{"formula": "GaAl2P3", "sg": "Cmcm", "xc": "PET-OMat-S (machine-learned potential)", "V/N [Å³/atom]": 20.1}